Task: estimate the vdW-DF-cx result for a (001) slab of monoclinic Y2MgF8 in #12 (d_slab = 12.9 Å) (remark: doubtful: it includes the strain energy of another functional's geometry).
Answer: surface energy 0.86 J/m2

Task: estimate the PBEsol result for tetragonal Ni2Pd2PtFe5 in #99.
Answer: bulk modulus 212 GPa

Q: What does mBEEF give for a neutral V(Ba) center (site 1 of 2) in trigonal InBa3Sb2O9 in #164 (45-site supercell, all Δμ = 0 relative to the elemental phases) (remark: doubtful: it includes the strain energy of another functional's geometry)?
A: The formation energy is 4.99 eV.

Task: estimate the LDA result for the (010) surface of Na5InO4 in Pmmn (7.6 Å film).
Answer: computed smallest direct gap 1.395 eV

Task: estimate the HISS result for monoclinic Ti3Si5C8 in #6.
Answer: computed widest gap near the Fermi level 2.099 eV and computed gap between filled and empty levels 2.099 eV

Task: estimate the PBEsol result for a (11-20) slab of rhombohedral ZrMgO3 in #148 (d_slab = 10.7 Å).
Answer: ionization potential 6.37 eV

Task: estimate the PBEsol result for a neutral V(Sn) center in tetragonal SnCrO4 in #119 (30 atoms/cell).
Answer: density of states within about 0.4 eV of the Fermi level 0.258 states/eV per atom, spin polarisation near the Fermi level 76.11 %, net spin moment of the cell 6 μB and largest spin moment on one atom 2.055 μB

Q: What does PBEsol+DMFT give for a (110) slab of tetragonal AlFe2 in #141 (d_slab = 3.8 Å)?
A: The largest lasting moment of a d shell in the paramagnet is 2.442 μB and the largest instantaneous moment of a d shell is 2.697 μB.

Task: estimate the HSE06 result for a neutral V(Ga) center (9-fold site) in hexagonal Ga4Pt6Sr in #187 (33-site supercell, all Δμ = 0 relative to the elemental phases) (remark: doubtful: it includes the strain energy of another functional's geometry).
Answer: formation energy 2.09 eV

Q: What does HSE06 give for a Ba(La) center (14-fold site) in triclinic Al3GaLa3 in #2 (1 of 12 replaced) (remark: doubtful: the cells may differ in a second way, such as a distortion that only some of them made, so their differences needn't come from the stated change)?
A: The density of states within about 0.4 eV of the Fermi level is 0.618 states/eV per atom.

Q: What does PBEsol give for W4C3Si in P63/mmc?
A: The density of states within about 0.4 eV of the Fermi level is 0.572 states/eV per atom.

Q: What does PBEsol give for the (101) surface of SrZn2As2 in I4/mmm (11.5 Å film)?
A: The electron affinity is 3.91 eV.